First-principles data

## a free-standing (110) film of 8 cation layers cut from polar orthorhombic (Pca21) Hf0.5Zr0.5O2, polar axis c, Hf and Zr in alternate planes, with 5 H2O taken up on each face per 37 Å² cell
LDA on r2SCAN+rVV10 geometries results
remark: not checked against measurements
E_rel w.r.t. monoclinic P21/c bulk and H2O(g) at 0 K: -418.8 meV per cation
bulk energy difference ΔE, parent phase minus monoclinic (P21/c) phase: 43.9 meV per cation